Pd3Ti2(010) [Cmcm], 7.0 Å thick film by r2SCAN -> surface energy 1.7 J/m²
Ni4Pt4Co(100) [I4/mmm], 7.9 Å thick film by MACE-MPA-0 (machine-learned potential) -> surface energy 2.1 J/m²
Ca3SrGe2(110) [Pmc2_1], 8.5 Å thick film by WC (remark: doubtful: it includes the strain energy of another functional's geometry) -> surface energy 0.9 J/m²
NbTa2P3(10-10) [R32], 8.2 Å thick film by r2SCAN+SOC (remark: doubtful: it includes the strain energy of another functional's geometry) -> surface energy 2.6 J/m²
TiHfGe(10-10) [P-62m], 6.1 Å thick film by HSE06 (remark: doubtful: it includes the strain energy of another functional's geometry) -> surface energy 2.5 J/m²
TiW6 [R-3], (11-20) surface, 5.9 Å film by r2SCAN -> surface energy 3.8 J/m²
GaIn4Te5(010) [Immm], 12.3 Å thick film by vdW-DF-cx (remark: doubtful: it includes the strain energy of another functional's geometry) -> surface energy 0.3 J/m²
W3B(010) [Cmcm], 9.2 Å thick film by PET-MAD-S 1.6 (machine-learned potential) -> surface energy 3.3 J/m²
epsilon-InAu3(001), 15.4 Å thick film by r2SCAN -> surface energy 0.7 J/m²
GaZn4Ca5(101) [P4/mmm], 10.6 Å thick film by PBEsol -> surface energy 0.9 J/m²
ZnCdS2(100) [P-4m2], 17.7 Å thick film by Stillinger-Weber (force field) -> surface energy 1.0 J/m²
NiCu4 [I4/m], (110) surface, 4.0 Å film by EAM (force field) -> surface energy 2.5 J/m²
CdC4N2H4Cl2(100) [C2/m], 11.5 Å thick film by PBEsol -> surface energy 0.1 J/m²
Ba2CrO3F [P4/nmm], (100) surface, 3.9 Å film by PET-OMat-S (machine-learned potential) -> surface energy 0.7 J/m²
Co3RhRu2(11-20) [P3m1], 3.9 Å thick film by HSE06 (remark: doubtful: it includes the strain energy of another functional's geometry) -> surface energy 2.4 J/m²
MnNi5 [Cmmm], (010) surface, 20.9 Å film by MEAM (force field) -> surface energy 1.9 J/m²
Rh6Ca2B(111) [Fm-3m], 14.0 Å thick film by PET-OMAD-S (machine-learned potential) -> surface energy 1.5 J/m²
MgZrPtAg [F-43m], (110) surface, 7.0 Å film by HSE06 (remark: doubtful: it includes the strain energy of another functional's geometry) -> surface energy 1.3 J/m²
Ge3SiC4(010) [Cm], 13.0 Å thick film by HSE06 (remark: doubtful: it includes the strain energy of another functional's geometry) -> surface energy 1.0 J/m²
BiCuTlCl6(100) [C2], 13.8 Å thick film by PET-OMat-S (machine-learned potential) -> surface energy 0.1 J/m²
Ga6CuPd5(010) [Cmmm], 6.5 Å thick film by PBEsol -> surface energy 1.0 J/m²
NiRuY2(110) [P4/mmm], 9.5 Å thick film by r2SCAN (remark: doubtful: it includes the strain energy of another functional's geometry) -> surface energy 1.5 J/m²
Fe2YGeP(100) [I4mm], 7.7 Å thick film by SOGGA (remark: doubtful: it includes the strain energy of another functional's geometry) -> surface energy 2.4 J/m²
ZnHg3MgTe5(11-20) [R3m], 9.1 Å thick film by HSE06 -> surface energy 0.2 J/m²